Simulation summary

Within transition-state theory with Eckart tunneling on ωB97M-V//ωB97X-D3(BJ), the homogeneous gas-phase ligand metathesis TaBr<sub>5</sub> + SiH<sub>3</sub>N(CH<sub>3</sub>)<sub>2</sub> → Ta(N(CH<sub>3</sub>)<sub>2</sub>)Br<sub>4</sub> + SiH<sub>3</sub>Br (remark: not checked against measurements) is found to have a common logarithm of the limiting high-pressure reaction probability per collision at 100 °C of -9.6, a common logarithm of the limiting high-pressure reaction probability per collision at 200 °C of -9.1, a common logarithm of the limiting high-pressure reaction probability per collision at 300 °C of -8.7 and a common logarithm of the limiting high-pressure reaction probability per collision at 400 °C of -8.4.
The reaction [C4H12NSi]* + Mo(C6H6)2 → [C4H12NSi]Mo(C6H6)* + C6H6 at a full inhibitor layer of bis(dimethylamino)dimethylsilane (bound by SiMe2(NMe2)2 + H* → SiC4H12N* + C2H7N; 2.1 per nm²) on amorphous SiO2 with 4.1 OH per nm² (1.45 nm² cell, gas at 10 Pa) was studied in transition-state theory on HSE06-D3(BJ)//r2SCAN+rVV10 (remark: not checked against measurements; a structure isn't fully relaxed; from a constrained structure, not a true saddle; one patch of a glass that a learned potential made; the slab has a lower form; with estimated vibrations), where its log10 of the reaction probability per surface collision at 250 °C equals -19.3.
The reaction [C4H9S]* + Hf(NMe2)4 → NMe2* + [C4H9S]Hf(NMe2)3 (Hf(NMe2)4 = tetrakis(dimethylamido)hafnium) at a full inhibitor layer of butanethiol (bound by BuSH → C4H9S* + ½ H2; 5.6 per nm²), less one molecule per cell, on clean TiN(100) surface (1.78 nm² cell, gas at 10 Pa) was studied in transition-state theory on r2SCAN+rVV10 (remark: not checked against measurements; from a constrained structure, not a true saddle; the reference layer relaxed to a lower form; with estimated vibrations), where its log10 of the reaction probability per surface collision at 250 °C equals -36.0.
Within transition-state theory with Eckart tunneling on ωB97M-V//ωB97X-D3(BJ), the gas-phase reaction Ru(tmm)(CO)2 + Si(OH)3(Si(OH)3) → Ru(Si(OH)3)2(tmm)(CO)2 (second reactant: a molecular model of an oxygen vacancy, which is an Si-Si bond; surface modeled: silica; tmm: trimethylenemethane) (remark: not checked against measurements; overstated, as the saddle lies below the reactants) is found to have a common logarithm of the limiting high-pressure reaction probability per collision at 100 °C of -3.6, a common logarithm of the limiting high-pressure reaction probability per collision at 200 °C of -4.4, a common logarithm of the limiting high-pressure reaction probability per collision at 300 °C of -4.9 and a common logarithm of the limiting high-pressure reaction probability per collision at 400 °C of -5.3.
The reaction HfCp(NMe2)3 → C11H22HfN3* + H* (by C-H scission; HfCp(NMe2)3 = (cyclopentadienyl)tris(dimethylamido)hafnium) at a full inhibitor layer of CF3COOH (bound by CF3COOH → C2OF3* + O* + ½ H2; 3.4 per nm²) on bare W(110) (1.48 nm² cell, gas at 10 Pa) was studied in transition-state theory on rev-vdW-DF2//r2SCAN+rVV10 (remark: not checked against measurements; with estimated vibrations), where its log10 of the reaction probability per surface collision at 250 °C equals 0.0.
The reaction [C2H5O]* + Hf(NMe2)4 → NMe2* + [C2H5O]Hf(NMe2)3 (Hf(NMe2)4 = tetrakis(dimethylamido)hafnium) at a full inhibitor layer of ethanol (bound by EtOH + OH* → C2H5O* + H2O; 4.1 per nm²) on a-TiO<sub>2</sub> with a surface OH coverage of 4.1 per nm² (1.46 nm² cell, gas at 10 Pa) was studied in transition-state theory on rev-vdW-DF2//r2SCAN+rVV10 (remark: not checked against measurements; no saddle was found; one patch of a glass that a learned potential made; the products lie above the transition state; with estimated vibrations), where its log10 of the reaction probability per surface collision at 250 °C equals -0.3.
The reaction C2H3O2* + H2 → AcOH + H* at a full inhibitor layer of acetic acid (bound by AcOH + OH* → C2H3O2* + H2O; 5.4 per nm²) on a-Al<sub>2</sub>O<sub>3</sub> with a surface OH coverage of 7.2 per nm² (1.11 nm² cell, gas at 10 Pa) was studied in transition-state theory on r2SCAN+rVV10 (remark: this method missed its lab check on layers' densities and losses; one patch of a glass that a learned potential made; the reference surface relaxed to a lower form; the slab has a lower form), where its log10 of the reaction probability per surface collision at 250 °C equals -16.9.
the gas-phase ligand exchange Cu(acac)2 + SiH3N(CH3)2 → Cu(N(CH3)2)(acac) + SiH3OC(CH3)(CHC(CH3)(O)) (acac: acetylacetonate) was studied in transition-state theory with Eckart tunneling on ωB97M-V//ωB97X-D3(BJ) (remark: not checked against measurements), where its common logarithm of the limiting high-pressure reaction probability per collision at 100 °C equals -16.2, its common logarithm of the limiting high-pressure reaction probability per collision at 200 °C equals -14.2, its common logarithm of the limiting high-pressure reaction probability per collision at 300 °C equals -12.8 and its common logarithm of the limiting high-pressure reaction probability per collision at 400 °C equals -11.9.
Within transition-state theory with Eckart tunneling on ωB97M-V//ωB97X-D3(BJ), gas-phase abstraction from AlCl₃ by SiCl₃ to form AlCl₂ and SiCl₄ is found to have a common logarithm of the limiting high-pressure reaction probability per collision at 100 °C of -11.1, a common logarithm of the limiting high-pressure reaction probability per collision at 200 °C of -10.0, a common logarithm of the limiting high-pressure reaction probability per collision at 300 °C of -9.2 and a common logarithm of the limiting high-pressure reaction probability per collision at 400 °C of -8.7.
Within transition-state theory with Eckart tunneling on ωB97M-V//ωB97X-D3(BJ), the homogeneous gas-phase protolytic reaction between NbCl<sub>5</sub> and HI producing NbCl<sub>4</sub>I and HCl (remark: this method missed its lab check on rates) is found to have a common logarithm of the limiting high-pressure reaction probability per collision at 100 °C of -8.5, a common logarithm of the limiting high-pressure reaction probability per collision at 200 °C of -7.5, a common logarithm of the limiting high-pressure reaction probability per collision at 300 °C of -6.8 and a common logarithm of the limiting high-pressure reaction probability per collision at 400 °C of -6.3.
Within transition-state theory on rev-vdW-DF2//r2SCAN+rVV10, the reaction [C2H5O]* + MoO2Cl2 → Cl* + [C2H5O]MoO2Cl at a full inhibitor layer of ethanol (bound by EtOH + OH* → C2H5O* + H2O; 4.5 per nm²) on hydroxylated m-ZrO<sub>2</sub>(-111) with 4.5 bridging OH/nm² (1.33 nm² cell, gas at 10 Pa) (remark: not checked against measurements; no saddle was found; the products lie above the transition state; with estimated vibrations) is found to have a log10 of the reaction probability per surface collision at 400 °C of -0.1.
Within transition-state theory on ωB97M-V//r2SCAN+rVV10, the reaction [C4H9S]* + Hf(NMe2)4 → NMe2* + [C4H9S]Hf(NMe2)3 (Hf(NMe2)4 = tetrakis(dimethylamido)hafnium) at a full inhibitor layer of butanethiol (bound by BuSH + OH* → C4H9S* + H2O; 3.1 per nm²) on a-Ta<sub>2</sub>O<sub>5</sub> with a surface OH coverage of 4.7 per nm² (1.27 nm² cell, gas at 10 Pa) (remark: not checked against measurements; no saddle was found; one patch of a glass that a learned potential made; the products lie above the transition state; the slab has a lower form; with estimated vibrations) is found to have a log10 of the reaction probability per surface collision at 250 °C of -0.3.
The reaction MoCl5 → MoCl4* + Cl* at a full inhibitor layer of N,N-dimethylaniline (bound by PhNMe2 → C8H10N* + ½ H2; 2.0 per nm²), less one molecule per cell, on Mo(110) (clean surface) (1.54 nm² cell, gas at 10 Pa) was studied in transition-state theory on optB88-vdW//r2SCAN+rVV10 (remark: not checked against measurements; an upper limit; with estimated vibrations), where its log10 of the reaction probability per surface collision at 400 °C equals 0.0.
the gas-phase ligand exchange Ni(CH2CHCH2)Cp + SiH3N(CH3)2 → Ni(N(CH3)2)Cp + SiH3CH2CHCH2 was studied in transition-state theory with Eckart tunneling on ωB97M-V//ωB97X-D3(BJ) (remark: not checked against measurements; needs a change of spin, so may be far slower), where its log_10(reactive collisions/total collisions) at 100 °C for the triplet path in the high-P limit equals -21.6, its log_10(reactive collisions/total collisions) at 200 °C for the triplet path in the high-P limit equals -18.4, its log_10(reactive collisions/total collisions) at 300 °C for the triplet path in the high-P limit equals -16.2 and its log_10(reactive collisions/total collisions) at 400 °C for the triplet path in the high-P limit equals -14.7.
Within transition-state theory on r2SCAN+rVV10, the reaction [C4H11O3P]* + Ru(PhEt)(Et-chd) → [C4H11O3P]Ru(PhEt)* + Et-chd (Ru(PhEt)(Et-chd) = (1-ethyl-1,4-cyclohexadiene)(ethylbenzene)ruthenium) at a full inhibitor layer of butylphosphonic acid (bound by BuPO3H2 → PC4H10O3* + ½ H2; 5.7 per nm²) on Ru(0001) (clean surface) (1.57 nm² cell, gas at 10 Pa) (remark: not checked against measurements; from a constrained structure, not a true saddle; its electronic state is in doubt; the reference layer relaxed to a lower form; with estimated vibrations) is found to have a log10 of the reaction probability per surface collision at 250 °C of -64.0.
the ligand-exchange pathway from TaBr<sub>5</sub> + SiH<sub>2</sub>Cl<sub>2</sub> to TaHBr<sub>4</sub> + SiHBrCl<sub>2</sub> in the gas phase was studied in transition-state theory with Eckart tunneling on ωB97M-V//ωB97X-D3(BJ) (remark: not checked against measurements), where its common logarithm of the limiting high-pressure reaction probability per collision at 100 °C equals -15.1, its common logarithm of the limiting high-pressure reaction probability per collision at 200 °C equals -13.2, its common logarithm of the limiting high-pressure reaction probability per collision at 300 °C equals -11.9 and its common logarithm of the limiting high-pressure reaction probability per collision at 400 °C equals -11.0.
Within transition-state theory with Eckart tunneling on ωB97M-V//ωB97X-D3(BJ), the homogeneous gas reaction MoO<sub>2</sub>I<sub>2</sub> + HCHO → Mo(HCOO)(OH)I<sub>2</sub> (addition route) (remark: not checked against measurements; needs a change of spin, so may be far slower; may be far slower at low pressure; a path in another spin may be far faster) is found to have a high-pressure-limit log₁₀(reaction efficiency per collision) on the singlet PES at 100 °C of -35.6, a high-pressure-limit log₁₀(reaction efficiency per collision) on the singlet PES at 200 °C of -29.9, a high-pressure-limit log₁₀(reaction efficiency per collision) on the singlet PES at 300 °C of -25.9 and a high-pressure-limit log₁₀(reaction efficiency per collision) on the singlet PES at 400 °C of -23.1.
the gas-phase reaction WF6 + cyclo[NHSiH2NHSiH2] → W(cyclo[NSiH2NHSiH2])F5 + HF (second reactant: a molecular model of a silazane ring of two Si; surface modeled: silicon nitride) was studied in transition-state theory with Eckart tunneling on ωB97M-V//ωB97X-D3(BJ) (remark: not checked against measurements; a structure keeps a stray imaginary mode), where its common logarithm of the limiting high-pressure reaction probability per collision at 100 °C equals -16.9, its common logarithm of the limiting high-pressure reaction probability per collision at 200 °C equals -14.5, its common logarithm of the limiting high-pressure reaction probability per collision at 300 °C equals -12.9 and its common logarithm of the limiting high-pressure reaction probability per collision at 400 °C equals -11.7.
Within transition-state theory with Eckart tunneling on ωB97M-V//ωB97X-D3(BJ), the homogeneous gas-phase protolytic reaction between WCl<sub>5</sub> and HCOOH producing W(HCOO)Cl<sub>4</sub> and HCl (remark: this method missed its lab check on rates; strong spin-orbit coupling is left out) is found to have a common logarithm of the limiting high-pressure reaction probability per collision at 100 °C of -4.6, a common logarithm of the limiting high-pressure reaction probability per collision at 200 °C of -4.5, a common logarithm of the limiting high-pressure reaction probability per collision at 300 °C of -4.5 and a common logarithm of the limiting high-pressure reaction probability per collision at 400 °C of -4.4.
the gas-phase protolysis Si(CH3)3(N(CH3)2) + N2H4 → Si(CH3)3(NHNH2) + HN(CH3)2 was studied in transition-state theory with Eckart tunneling on ωB97M-V//ωB97X-D3(BJ) (remark: this method missed its lab check on rates), where its common logarithm of the limiting high-pressure reaction probability per collision at 100 °C equals -23.7, its common logarithm of the limiting high-pressure reaction probability per collision at 200 °C equals -20.0, its common logarithm of the limiting high-pressure reaction probability per collision at 300 °C equals -17.6 and its common logarithm of the limiting high-pressure reaction probability per collision at 400 °C equals -15.8.
the gas-phase silylation Rh(EtCp)(CO)2 + SiH4 → Rh(SiH3)(CO)2 + EtCpH (EtCpH: 1-ethylcyclopentadiene) was studied in transition-state theory with Eckart tunneling on ωB97M-V//ωB97X-D3(BJ) (remark: not checked against measurements; part of the path wasn't followed, so the barrier may be higher), where its common logarithm of the limiting high-pressure reaction probability per collision at 100 °C equals -23.7, its common logarithm of the limiting high-pressure reaction probability per collision at 200 °C equals -19.6, its common logarithm of the limiting high-pressure reaction probability per collision at 300 °C equals -16.8 and its common logarithm of the limiting high-pressure reaction probability per collision at 400 °C equals -14.8.
Within transition-state theory on rev-vdW-DF2//r2SCAN+rVV10, the reaction O-H* + Ru(EtCp)2 → O-Ru(EtCp)* + EtCpH (Ru(EtCp)2 = bis(ethylcyclopentadienyl)ruthenium) at a full inhibitor layer of butylphosphonic acid (bound by BuPO3H2 + OH* → PC4H10O3* + H2O; 1.4 per nm²) on amorphous WO3 with 4.1 OH per nm² (a model of tungsten's native oxide) (1.46 nm² cell, gas at 10 Pa) (remark: not checked against measurements; an upper limit; from a constrained structure, not a true saddle; one patch of a glass that a learned potential made; with estimated vibrations) is found to have a log10 of the reaction probability per surface collision at 250 °C of -10.7.
Within transition-state theory on ωB97M-V//r2SCAN+rVV10, the reaction N-H* + PCl3 → N-PCl2* + HCl on amorphous Si3N4 with 4.3 NH2 and 4.3 NH per nm² (1.16 nm² cell, gas at 10 Pa) (remark: r2SCAN+rVV10 missed its lab check on sticking probabilities; its edge-sharing tetrahedra may be unusually reactive; one patch of a glass that a learned potential made; the slab has a lower form) is found to have a log10 of the reaction probability per surface collision at 250 °C of -1.6.
the oxidative addition reaction Co(CO)<sub>2</sub>(NO) + SiH<sub>2</sub>Cl<sub>2</sub> → CoH(SiHCl<sub>2</sub>)(CO)<sub>2</sub>(NO) in the gas phase was studied in transition-state theory with Eckart tunneling on ωB97M-V//ωB97X-D3(BJ) (remark: this method missed its lab check on rates; in ωB97M-V at 300 °C it's limited by the product's own Gibbs energy, so only an upper bound; spin-contaminated; part of the path wasn't followed, so the barrier may be higher; overstated, as the saddle lies below the reactants; may be far slower at low pressure; the bond is only partly broken in the product), where its common logarithm of the limiting high-pressure reaction probability per collision at 100 °C equals -0.3, its common logarithm of the limiting high-pressure reaction probability per collision at 200 °C equals -1.4, its common logarithm of the limiting high-pressure reaction probability per collision at 300 °C equals -2.3 and its common logarithm of the limiting high-pressure reaction probability per collision at 400 °C equals -2.8.